Computed values

Q: What does HISS + transition-state theory with r²SCAN prefactors give for an O vacancy in amorphous In-Ga oxide (In:Ga = 1:1) (mean over samples) (remark: a learned potential made the glass; not checked against measurements)?
A: The common logarithm of the defect's diffusion coefficient in cm² s⁻¹, charge state +2, 100 °C is -23.1, the common logarithm of the defect's diffusion coefficient in cm² s⁻¹, charge state +2, 200 °C is -18.5, the common logarithm of the defect's diffusion coefficient in cm² s⁻¹, charge state +2, 300 °C is -15.6 and the common logarithm of the defect's diffusion coefficient in cm² s⁻¹, charge state +2, 400 °C is -13.5.

Q: What does RPBE//rev-vdW-DF2 give for Al(acac)(CH₃)₂* → Al(CH₃)₂* + acac* on the Al/Co-terminated CoAl(110) surface (acac: acetylacetonate) (remark: the program warned about an electronic state; only an estimate, as no saddle converged)?
A: The apparent activation barrier, referenced to the gas-phase reactant is 1.36 eV.

Task: estimate the ωB97M-V/C-PCM//B3LYP-D4 result for the aqueous cleavage of the Si-O bond of Si(CH(CH3)2)(OH)2-OSiH3 (a cluster model of a low-k film or a silane's monolayer) by HF2⁻ (with 3 extra explicit water molecules and 1 M etchant, via an associative route) (remark: this method missed its lab check).
Answer: Gibbs free energy of the reactant complex relative to the separated reactants at 25 °C 12.2 kJ mol⁻¹, activation free energy from the separated reactants to the first transition state (Si–F bond formation) at 25 °C 63.9 kJ mol⁻¹, G(adduct intermediate) − G(separated reactants) at 25 °C 53.1 kJ mol⁻¹, ΔG_TS2 (Si-O breaking + H transfer, T = 25 °C, relative to the free reactants) 58.5 kJ mol⁻¹ and ΔG of the product complex vs. separated reactants (25 °C) 19.0 kJ mol⁻¹

Q: What does rev-vdW-DF2 give for an ordered monolayer of the phosphonic acid C12H27O3P (R-PO(OH)2 → RPO3* + H2, R = dodecyl) on bare TiN(100) (4.48 molecules per nm², 2 per cell) (remark: this kind of calculation missed its lab check; such tilts were far too large)?
A: The mean polar angle of the tail axes w.r.t. the surface normal is 38 deg.

Task: estimate the GGA-PBEsol result for Ca-doped antipolar orthorhombic Pbca Hf₀.₅Zr₀.₅O₂ with 3.12% Ca on the cation sites and 1.56% charge-compensating O vacancies on the O sites (epitaxial constraint: polar phase (001), biaxial strain +3%, orientation of lowest energy for this phase, 1 SQS, Zr₁₆Hf₁₅CaO₆₃) (remark: not checked against measurements).
Answer: energy relative to the polar o-phase (Pca2_1) film -30.4 meV per formula unit

Task: estimate the DD-PBE0 on r²SCAN geometries result for amorphous Al₂O₃ with one added Bi atom (charge state -1, E_F at midgap, averaged over the lowest-energy site of each cell) (remark: not checked against measurements; a learned potential made the glass).
Answer: dissolution energy with respect to a free Bi atom 2.74 eV

Task: estimate the GGA-PBEsol result for Pt ad-cluster of 2 atoms on Al(111) (lowest-energy geometry found, no chemical reaction with the support) (remark: the same calculation in r2SCAN+rVV10 missed its lab check; the program warned about an electronic state).
Answer: mean adsorption energy per atom relative to free atoms (positive = exothermic) 6.84 eV

Q: What does r2SCAN meta-GGA give for nitrogen-site silicon in 2H-aluminum nitride (spin-polarized, total moment 1 μB at charge state +4 and 2 μB at charge state +3) (remark: it has rearranged away from the named sites; one charge is never the lowest (negative U); a lower electronic state was found; an unsure charge correction; one vibration describes it poorly; such values missed their lab check)?
A: The S_HR in charge state +4, from the geometry of charge state +3 is 23, the effective phonon frequency ħΩ for charge state +4 in the +4/+3 configuration coordinate diagram is 41 meV, the S_HR in charge state +3, from the geometry of charge state +4 is 54, the effective phonon frequency ħΩ for charge state +3 in the +4/+3 configuration coordinate diagram is 34 meV and the PL FWHM (0 K, electron capture, initial charge +4) is 0.48 eV.

Q: What does rev-vdW-DF2 give for an ordered monolayer of the sulfonic acid C8H18O3S (R-SO3H → RSO3* + H*, R = octyl, H* on a surface anion) on bare m-HfO₂(-111) surface (surface density 4.58 molecules per nm², 2 in each cell)?
A: The total number of gauche linkages in the tails is 0 per cell, the average number of molecule–surface bonds is 1.5 per molecule and the average adsorbate–substrate bond length d(O–Hf) is 2.18 Å.

Task: estimate the r²SCAN+rVV10 result for 2L BN (parallel stacking, Ab Bc → Ab Ca sliding) (-4% in-plane biaxial strain, sites labeled bottom to top, uppercase for anions and lowercase for cations) (remark: not checked against measurements).
Answer: line energy of a shear domain wall in the Frenkel-Kontorova model 0.729 eV/nm, formation energy of a tensile domain wall within the FK model 1.249 eV/nm and tensile DW width (FK model) 12.32 nm

Q: What does r²SCAN+rVV10 give for Hf(NMe2)4 adsorbed on hydroxylated wurtzite ZnO(10-10), with 3.0 terminal OH, 3.0 bridging OH and 3.0 H2O per nm² (associative (non-dissociative) adsorption at 0.75 nm⁻²) (remark: not checked against measurements; at best metastable, as a reacted form is lower in r2SCAN+rVV10)?
A: The adsorption energy, negative when adsorption is favourable is -1.64 eV.

Q: What does r²SCAN-D4//ωB97X-D3(BJ) give for the gas-phase dissociative ionization e⁻ + Mo(PMe3)2 → Mo(PMe3) + PMe3⁺ + 2 e⁻ (remark: not checked against measurements; a ground state's spin is unsure)?
A: The thermochemical threshold E_th(0 K) is 8.23 eV.

Task: estimate the r2SCAN meta-GGA result for an O atom (bonded to 2 Ga and 1 Zn; 2.97 Å from the defect) at an O vacancy holding one H (charge +1; as H on metal; the missing O was bonded to 2 Ga and 1 Zn; nearest metals Ga at 1.8 Å, Zn at 2.2 Å, Ga at 2.8 Å, Ga at 3.1 Å and Ga at 3.3 Å) in amorphous Ga-Zn mixed oxide with a molar Ga-to-Zn ratio of 2:1 (remark: such values missed their lab check; a learned potential made the glass).
Answer: C_Q(¹⁷O) 4.13 MHz and electric field gradient asymmetry parameter 0.78

Q: What does r²SCAN+rVV10 give for the reaction aniline → NHPh* + H* (by N-H scission) on amorphous Al2O3 with 7.2 OH per nm² (1.11 nm² cell) (remark: this method missed its lab check on barriers; one patch of a glass that a learned potential made; other bonds change too; the slab has a lower form)?
A: The ΔE‡ (from the adsorbed state) is 1.32 eV and the apparent barrier (transition state vs. separated reactants) is -0.13 eV.

Task: estimate the r²SCAN+rVV10 result for single Bi atom on defective monolayer h-BN (free-standing, 4-atom vacancy: one B and its three first neighbours) (saddle-point geometry for through-sheet diffusion).
Answer: distance from the sheet's mid-plane 0.07 Å, Bader charge of Bi -0.05 e, m_Hirshfeld(Bi) 0.07 μB, spin moment of the whole cell (N↑ − N↓) 1 μB, minimum Bi–B separation 2.29 Å and energy cost of deforming the sheet 4.99 eV

Q: What does r2SCAN meta-GGA give for an In atom (neighbours O at 2.07, 2.08, 2.15, 2.17 and 2.18 Å; nearest metal In at 3.19 Å; 4.97 Å from the defect) at an O vacancy (charge +1; the missing O was bonded to 2 In, 1 Ga and 1 Zn; nearest metals In at 2.1 Å, In at 2.2 Å, Ga at 2.4 Å, Zn at 2.5 Å and In at 3.2 Å) in amorphous InGaZnO₄ (remark: not checked against measurements; a learned potential made the glass; this method's Ga and In couplings were 30 to 70% too small in two measured radicals; the isotropic part lacks core polarization; this form is never the stable one in HSE06)?
A: The A_iso(¹¹⁵In) is 52.0 MHz, the ¹¹⁵In A-tensor principal value (smallest by absolute value) is 50.2 MHz, the principal value of A(¹¹⁵In) with the second-largest magnitude is 51.1 MHz and the largest-magnitude principal value of the ¹¹⁵In hyperfine tensor is 54.8 MHz.

Task: estimate the r2SCAN meta-GGA result for a gallium–hydrogen defect pair (Ga_{In}–Hᵢ) in cubic indium oxide (charge +1, C1 symmetry, atom: the defect's H, with 1 O as neighbours).
Answer: Einstein wavenumber ν̃_E in the stiffest direction with the remaining atoms held fixed 3277 1/cm, single-atom vibrational frequency along the axis of intermediate stiffness with all other atoms frozen 1002 1/cm and Einstein wavenumber along the softest principal axis (all other atoms fixed) 886 1/cm

Q: What does r²SCAN on r²SCAN+rVV10 geometries give for one H2 molecule in organosilicate glass (SiCOH) with CH3/Si = 1 (Si₂₂C₂₂O₃₃H₆₆ model) (lowest-energy site in one cell, centered 2.37 Å from the nearest atom of the pristine glass, shortest H–H contact 2.50 Å) (remark: not checked against measurements; the glass is a bond-switching model)?
A: The dissolution energy (referenced to the free gas, negative if favorable) is 0.00 eV.

Task: estimate the r²SCAN+rVV10 result for wurtzite GaN with Be on 2.08% of the cation sites and O on 2.08% of the anion sites (stress-free, one quasi-random Ga47BeN47O cell, single domain) (remark: not checked against measurements).
Answer: second-order elastic constant C11 355 GPa, second-order elastic constant C12 131 GPa, second-order elastic constant C13 96 GPa, second-order elastic constant C33 401 GPa and second-order elastic constant C44 96 GPa

Q: What does r²SCAN+rVV10 give for Pca2₁ HfO₂ with 9.38% Be on cation sites, compensated by vacancies on 4.69% of O sites (mechanically free, single Hf₂₉Be₃O₆₁ SQS, monodomain, long axis as 1, polarization as 3, sign of P taken from the fluorite reference) (remark: not checked against measurements; the polar phase is strongly distorted; a more distorted form of the stress-free polar phase is lower)?
A: The piezoelectric tensor component e33 is -0.71 C/m2, the piezoelectric tensor component e31 is -0.65 C/m2, the piezoelectric tensor component e32 is -0.88 C/m2, the piezoelectric tensor component e15 is 0.03 C/m2 and the piezoelectric tensor component e24 is 0.59 C/m2.

Task: estimate the harmonic transition-state theory on RPBE//rev-vdW-DF2 result for the reaction Al(EtCp)(CH3)2* → Al(EtCp)(CH3)* + CH3* on Al/Ni-terminated NiAl(110) (remark: the reactant is unbound in this method, so this means little).
Answer: log10 of the rate constant of the forward reaction in s⁻¹ at 200 °C 13.0, log10 of the rate constant of the forward reaction in s⁻¹ at 300 °C 13.1 and log10 of the rate constant of the forward reaction in s⁻¹ at 400 °C 13.1

Q: What does harmonic transition-state theory on RPBE//rev-vdW-DF2 give for the CH₃N(CH)CH₂* → CH₃N(C)CH₂* + H* step on the Ni-terminated δ-Ni₂Si(100) slab (axes b < a < c)?
A: The log10 of the rate constant of the forward reaction in s⁻¹ at 200 °C is 2.0, the log10 of the rate constant of the forward reaction in s⁻¹ at 300 °C is 3.9, the log10 of the rate constant of the forward reaction in s⁻¹ at 400 °C is 5.2 and the 300 °C reverse rate constant per site at unit coverages, log10(k/s⁻¹) is 9.2.

Task: estimate the HSE06 hybrid DFT result for Ge on Si's site next to Zn on Si's site in diamond cubic Si in Fd-3m (charge +1, spin 3/2, about C3v symmetry, nucleus: Si with 3 Si at 2.34 Å and 1 Zn at 2.44 Å, 2.44 Å from the atom with the most spin, mean of 3 alike) (remark: the ground state is unsure; probably depends on the cell's size; sensitive to the k-mesh; the isotropic part lacks core polarization).
Answer: ²⁹Si HFC A_xx (principal value of smallest magnitude) -6.94 MHz, middle principal silicon-29 HFC value by magnitude -7.00 MHz and largest-magnitude principal value of the ²⁹Si hyperfine tensor -37.6 MHz

Q: What does r2SCAN meta-GGA give for Mn at the Σ7 (321)[-111] symmetric tilt grain boundary in fcc Ir (substituting on the most open Ir site, one solute atom per 0.83 nm²) (remark: this method missed its lab check)?
A: The segregation energy from substitutional solution in bulk iridium (negative when the solute is bound) is -0.05 eV.

Q: What does optB88-vdW//rev-vdW-DF2 give for V3Al in Pm-3n (remark: has imaginary modes)?
A: The ΔH_f(298 K), harmonic approximation is -0.126 eV per atom.

Task: estimate the r2SCAN meta-GGA result for an O atom (bonded to 2 In and 2 Ga at 1.90 to 2.41 Å) in a-InGaZnO (In:Ga:Zn = 3:2:1) (melt-quench model no. 1, without defects) (remark: such values missed their lab check; a learned potential made the glass).
Answer: C_Q(¹⁷O) 3.61 MHz and electric field gradient asymmetry parameter 0.89

Task: estimate the RPBE//r²SCAN+rVV10 result for the reaction Mo(CO)* + CO(g) → Mo(CO)2* at the added Mo atom (originally bonded to 4 Mo) on Mo(110) (one adatom) (1.75 nm² supercell) (remark: not checked against measurements; a state may be metastable).
Answer: reaction energy of the ligand uptake step -1.80 eV

Task: estimate the rev-vdW-DF2//r²SCAN+rVV10 result for the etch step (*N)2(*NH)Si(OH) + HF(g) → (*N)2(*NH)SiF + H2O(g) (HF replacing OH, with a neighbouring group of the surface as the proton's relay) on (0001) surface of β-Si₃N₄ terminated by OH (6.0 nm⁻²) and NH (6.0 nm⁻²) (cell area 1.50 nm²) (remark: r2SCAN+rVV10 missed its lab check on barriers; a higher saddle may lie on the way; the saddle covers only a later part of the step; the saddle covers only part of the step; the surface is metastable, as it has a lower form).
Answer: ΔE‡_rev (adsorbed products → TS) 1.99 eV

Task: estimate the harmonic transition-state theory on optB88-vdW//rev-vdW-DF2 result for the reaction TiCpCl3* + SiH3* → TiCpCl2* + SiH3Cl* on Si-terminated C54-TiSi2(111) (remark: the same calculation in rev-vdW-DF2 missed its lab check on barriers; a pose with a barely broken bond is lower; only an estimate, as no saddle converged).
Answer: 300 °C reverse rate constant per site at unit coverages, log10(k/s⁻¹) 6.9

Task: estimate the transition-state theory with Eckart tunneling on ωB97M-V//ωB97X-D3(BJ) result for the gas-phase reaction Si(CH3)3(N(CH3)2) + cyclo[CH2SiH2CH2SiH2] → Si(CH3)3(CH2SiH2CH2SiH2N(CH3)2) (second reactant: a molecular model of a carbosilane ring of two Si; surface modeled: a low-k organosilicate) (remark: not checked against measurements).
Answer: log10 of the reaction efficiency k/k_coll at 100 °C in the high-pressure limit -26.6, log10 of the reaction efficiency k/k_coll at 200 °C in the high-pressure limit -22.6, log10 of the reaction efficiency k/k_coll at 300 °C in the high-pressure limit -19.9 and log10 of the reaction efficiency k/k_coll at 400 °C in the high-pressure limit -18.1

Q: What does LAK on r²SCAN geometries give for an O atom (bonded to 2 In and 1 Ga at 1.88 to 2.33 Å) in amorphous In-Ga mixed oxide with a molar In-to-Ga ratio of 1:2 (melt-quench model no. 2, without defects) (remark: such values missed their lab check; a learned potential made the glass; the sign means little, as η is near 1)?
A: The C_Q(¹⁷O) is 4.51 MHz.

Task: estimate the transition-state theory on rev-vdW-DF2//r²SCAN+rVV10 (no better than guessing on published processes) result for the initial uptake of bis(tert-butylimido)bis(dimethylamido)molybdenum after the inhibitor 3-hexyne (100 Pa; a full layer wherever it stays) on bare TiN(100) surface versus an amorphous Al₂O₃ surface with 7.2 OH per nm² (P_prec = 10 Pa) (remark: this method missed its lab check on sticking probabilities; first steps on ideal surfaces, not a film's selectivity; one patch of a glass that a learned potential made; the limits are for a further step that takes 1 s or no time; the slab has a lower form; this approach missed its lab check on selectivity; uptake on TiN(100) is rough).
Answer: lower-bound log₁₀ uptake-rate ratio, TiN(100)/Al₂O₃, at 250 °C 0.3, lower-bound log₁₀ uptake-rate ratio, TiN(100)/Al₂O₃, at 350 °C -27.0, upper-bound log10 uptake-rate ratio TiN(100)/Al₂O₃ at 250 °C 1.6 and upper-bound log10 uptake-rate ratio TiN(100)/Al₂O₃ at 350 °C -23.5